LaNi$_{4}$As$_{2}$ (space group P4$_{2}$/mnm) by DFT-r2SCAN → V/N 14.9 Å³ per atom
InGeTe$_{2}$ (space group R$\bar{3}$m) by r2SCAN+rVV10 → compression modulus 53 GPa
MnNi$_{4}$Zn$_{3}$ (space group I4/mmm) by DFT-r2SCAN → highest magnetic moment on any atom 3.70 μ_B, saturation magnetization 0.60 T, absolute spin polarisation at the Fermi level 0.00 %, magnetic energy difference ΔE = E$_{other}$ − E$_{FM}$ (lowest-energy other order) 57 meV per magnetic atom
anhydrite (CaSO$_{4}$) (space group Cmcm) by r2SCAN+rVV10 → shear modulus μ 34 GPa, Young's modulus 89 GPa [experiment: shear modulus = 34 GPa (anhydrite), Young's modulus = 79 GPa (anhydrite)]
(20$\bar{1}$)-oriented PtAu$_{2}$Sn$_{4}$ surface (space group C2/m) by r2SCAN+rVV10 → work function Φ 4.44 eV
PuBi$_{2}$ (space group Cmcm) by r2SCAN+rVV10, from the optical spectrum → plasma frequency ω$_{p}$ of the free electrons 3.17 eV
CuCo$_{4}$InTe$_{8}$ (space group F$\bar{4}$3m) by Boltzmann equation in the hybrid HSE06 → coherence fraction κ$_{C}$/κ$_{L}$ at 300 K (HSE06, BTE) 2.27 %, mean phonon Γ/ω (HSE06, 300 K) 0.8 %
TaWO$_{5}$ (space group C2/c) by r2SCAN+U, with HSE06's ε∞ → ω$_{max}$(Γ) with LO–TO splitting 994 cm⁻¹, refractive index for light polarised along the slowest principal axis 2.53
Y$_{3}$ThBi$_{4}$ (space group Cmmm) by the Boltzmann equation for a metal (r2SCAN, scaled by Ziman's formula, with PBEsol's spin-orbit correction) → r2SCAN Ziman electron-phonon resistivity at 77 K, SOC-corrected where applicable 5.10 μΩ-cm
Cu$_{2}$InGaS$_{4}$ (space group I$\bar{4}$2m) by Boltzmann equation in r2SCAN → coherence fraction κ$_{C}$/(κ$_{P}$ + κ$_{C}$) at 300 K from r2SCAN BTE calculations 1.52 %, max-to-min anisotropy ratio of the phonon thermal conductivity at 300 K from r²SCAN BTE calculations 1.23, lattice contribution to the thermal conductivity along the least conducting axis at 300 K, calculated by solving the BTE with the r²SCAN functional 7.17 W m⁻¹ K⁻¹, mean fractional phonon linewidth ⟨Γ/ω⟩ at T = 300 K from r²SCAN 2.2 %, isotropic average of the lattice thermal conductivity at 300 K at the r2SCAN level 8.26 W m⁻¹ K⁻¹
Ag$_{2}$SiF$_{6}$ (space group C2/m) by G₀W₀@r2SCAN → G₀W₀ conduction-band complexity factor 1, G₀W₀ conduction-band effective mass in the light-mass direction 0.49 m₀, m$_{e}$* (G0W0, heaviest direction) 0.59 m₀, assured electron complexity factor (G0W0) 1, assured conduction-band density of states effective mass in the G0W0 approximation 0.54 m₀
Mg$_{2}$TaN$_{3}$ (space group Cmc2$_{1}$) by r2SCAN+rVV10 → net magnetic moment μ 0.00 μ_B/atom
Ba$_{2}$HfO$_{4}$ (space group I4/mmm) by PBE0 (remark: without LO-TO splitting) → highest Γ-point phonon frequency 551 cm⁻¹
AgCu$_{2}$PS$_{4}$ (space group Pmn2$_{1}$) by DFT-r2SCAN → static k value 9.5
Mn$_{4}$RuGe (space group Cmmm) by DFT-r2SCAN → V/N 14.2 Å³ per atom
Bi$_{2}$Sn$_{2}$Te$_{5}$ (space group P$\bar{3}$m1) by DFT-r2SCAN → density ρ 6.88 g cm⁻³, energy above the lowest-energy combination of other phases 2 meV/atom, atomisation energy per atom 2.76 eV/atom
CuHg$_{2}$InSe$_{4}$ (space group I$\bar{4}$2m) by r2SCAN+rVV10 → compression modulus 58 GPa
tetragonal Ag2HgSnTe4 (001) surface (space group No. 82) by DFT-r2SCAN → surface energy 0.24 J m⁻²
GdMoO$_{4}$F (space group P2$_{1}$/c) by r2SCAN+U (remark: the magnetic order is undecided) → net magnetic moment μ 0.00 μ_B/atom
In$_{2}$SbP (space group I$\bar{4}$2d) by DFT-r2SCAN → ΔH$_{f}$ -0.29 eV/atom
Li2Ag5Ga (space group Pbam) by Meep, on r2SCAN → 193 nm extinction ratio as a wire-grid polarizer 5.6 dB, WGP transmittance at 193 nm 18 %
TmY15O24 (space group C2) by DFT-r2SCAN → shear modulus μ 67 GPa, Young's modulus 174 GPa
Mg$_{2}$Al$_{2}$S$_{5}$ (space group P$\bar{3}$m1) by DFT-HSE06 → HSE06 Fermi surface complexity factor for electrons 4.9, HSE06 electron effective mass along the lightest direction 0.34 m₀, HSE06 electron effective mass along the heaviest direction 1.48 m₀, HSE06 minimum direct CB1–CB2 splitting near the CBM 0.01 eV, assured electron complexity factor (HSE06) 4.9, assured HSE06 electron DOS effective mass 1.31 m₀
Co$_{2}$Mn$_{3}$O$_{8}$ (space group Pmn2$_{1}$) by DFT-r2SCAN → density ρ 5.29 g cm⁻³, energy above the lowest-energy combination of other phases -7 meV/atom, atomisation energy per atom 5.03 eV/atom [experiment: density = 5.13 g/cm³ (orthorhombic)]
BaMg$_{3}$Zn$_{2}$ (space group P6/mmm) by DFT-r2SCAN → V/N 25.0 Å³ per atom
Al$_{4}$BiAs$_{3}$ (space group P$\bar{4}$3m) by r2SCAN+rVV10 → V/N 24.8 Å³ per atom
In$_{2}$SnS (space group I$\bar{4}$2d) by r2SCAN+rVV10 → V/N 30.5 Å³ per atom
(100)-oriented MgSc$_{2}$O$_{4}$ surface (space group Cmce) by DFT-r2SCAN → surface energy 0.80 J m⁻²
CaAu$_{2}$Zn$_{3}$ (space group P6/mmm) by DFT-r2SCAN → density ρ 9.52 g cm⁻³, energy above the lowest-energy combination of other phases 5 meV/atom, atomisation energy per atom 2.70 eV/atom, DOS at E$_{F}$ 0.36 per eV per atom
Mg$_{3}$Hg$_{2}$Se$_{5}$ (space group C2) by DFT-r2SCAN → net magnetic moment μ 0.00 μ_B/atom
6H perovskite Ba$_{3}$Fe$_{2}$TeO$_{9}$ by r2SCAN+U → highest magnetic moment on any atom 3.91 μ_B, saturation magnetization 0.00 T, magnetic energy difference ΔE = E$_{other}$ − E$_{FM}$ (lowest-energy other order) -23 meV per magnetic atom
YFeCo$_{3}$B (space group P6/mmm) by phonons alone in PBEsol, with the spins held in order, at 300 K → electron mean free path due to electron-phonon scattering at 300 K 2.2 nm, phonon-limited electrical resistivity at 300 K 143.37 μΩ-cm